| formula | space group | theory | remark | result |
|---|---|---|---|---|
| Mo2 Si4 W1 Zr1 | #25 | DFT-r2SCAN | - | D(E) averaged from about 0.4 eV below to about 0.4 eV above E_F 0.498 states/eV per atom |
| Si3C2Ge | I-4m2 | MACE-MPA-0 (machine-learned potential) | doubtful: it relaxed to a cell whose proportions differ from the given one's by over 8%; without LO-TO splitting | highest optical phonon frequency at Γ 685 cm⁻¹ |